Simulation summary

ordered Hf₀.₅Ti₀.₅O₂ (I4₁md, tetragonal), (110) slab, film thickness 4.7 Å / SCAN (remark: doubtful: it includes the strain energy of another functional's geometry) / surface formation energy: 1.15 J m-2
CrN (I4/mmm), B substituting for N, 1 in 16 / PBEsol / length of lattice vector a: 2.880 Å / cell parameter along the c axis: 4.072 Å / avg. dopant–NN distance (6 neighbors): 2.024 Å / change in average atomic volume: -0.030 %
ordered Cd₀.₇₅Hg₀.₂₅S₀.₅Se₀.₅ (Cm, monoclinic) / HSE06@PBE / calculated minimum direct band gap: 1.079 eV
ordered Sb₂SeS₀.₅Te₁.₅ (Cm, monoclinic) / PET-OMat-S (machine-learned potential) / maximum zone-centre vibrational frequency of the computational cell: 222.4 cm⁻¹
Ba4BiP (Cmcm) / r2SCAN+D3(BJ) (remark: doubtful: it includes the strain energy of another functional's geometry) / enthalpy of formation: -0.91 eV per atom
ordered Al₀.₇₅In₀.₂₅P₀.₅As₀.₅ (Fmm2, orthorhombic) / PBE+D4 (remark: doubtful: it includes the strain energy of another functional's geometry) / ΔE_mix vs. P-4m2 In₂PAs and P-4m2 Al₂PAs: 2.602 meV per atom
aluminum chloride oxide (Pmmn, orthorhombic), phosphorus on the oxygen site (P_O), 1-in-8 replacement / rev-vdW-DF2 / substitution energy: 8.99 eV
Fe3Ge (Pm-3m), (111) surface, 6.2 Å film / LDA / maximum atom-resolved spin moment: 2.421 μ_B
ordered W₀.₅Mo₀.₅Se₁.₅Te₀.₅ (Pmn2₁, orthorhombic), nanosheet, 2 layers thick / HSEsol / calculated minimum direct band gap: 1.388 eV
BaSrH₃NO₆ (P-6, hexagonal) / PBEsol / density ρ: 3.923 g/cm³ / mean nearest-neighbour distance: 1.358 Å / length of lattice vector a: 6.747 Å / cell parameter along the c axis: 3.629 Å / average nearest-neighbor distance around Sr (CN = 15): 2.760 Å / average nearest-neighbor distance around Ba (CN = 15): 2.907 Å
delafossite copper indium oxide, (10-10) slab, film thickness 3.9 Å / revPBE+D3(BJ) (remark: doubtful: it includes the strain energy of another functional's geometry) / surface formation energy: 1.50 J m-2
ordered Ba₀.₅Ca₀.₅SnO₃ (Fm-3m, cubic) / LDA / electron band mass: 0.16 m_0
Ti₃Cu₂Al₂ (I4mm, tetragonal) / WC / near-Fermi-level density of states (DOS, window half-width ≈ 0.4 eV): 0.706 states/eV per atom
β-platinous iodide / PBEsol / enthalpy of formation: -0.35 eV per atom [experimental value: PtI2 (phase not stated): formation enthalpy = -17 kJ/mol (298.15 K)]
B2 TiRu, (110) slab, film thickness 12.9 Å / r2SCAN / surface formation energy: 2.79 J m-2
ordered Sn₀.₂₅Si₀.₇₅ (P2/m, monoclinic) / LDA (remark: doubtful: it includes the strain energy of another functional's geometry) / enthalpy of formation: 0.11 eV per atom
α-moly disilicide, (001) slab, film thickness 15.6 Å / vdW-DF-cx / calculated band gap: 0.00 eV
Sn4S7Se (R3m), neutral Se-on-Sn antisite (next to 6 S), 24-atom cell / HSE06@PBE / calculated widest gap in the density of states around EF: 1.537 eV / calculated HOMO-LUMO gap: 1.537 eV
Pd₅InP (P4/mmm, tetragonal), arsenic on the phosphorus site (As_P), dopant: As, 25% / r2SCAN / near-Fermi-level density of states (DOS, window half-width ≈ 0.4 eV): 0.207 states/eV per atom
Sn₃STe₂ (P-3m1, trigonal), (10-10) slab, film thickness 7.5 Å / LDA / valence band maximum below the vacuum level: 5.15 eV
3C-carborundum / PET-OMat-S (machine-learned potential) / enthalpy of formation: -0.27 eV per atom [experimental value: formation enthalpy = -65.3 kJ/mol, or -0.338 eV/atom (cubic, beta, 298.15 K)]
zinc-blende ZnTe / PBE / calculated band gap: 1.07 eV [experimental value: band gap = 2.2 eV (approximate)]
Ca2OsH6 (Fm-3m), (111) surface, 12.4 Å film / PBE / calculated band gap: 2.63 eV
orthorhombic calcium dichloride (Pnnm, orthorhombic), (010) slab, film thickness 9.7 Å / PBEsol / valence band maximum below the vacuum level: 7.76 eV